Simulation summary

According to r2SCAN, Si-I (remark: doubtful: it includes the strain energy of another functional's geometry) has a total energy with respect to the I-43m structure of -108.2 meV per atom.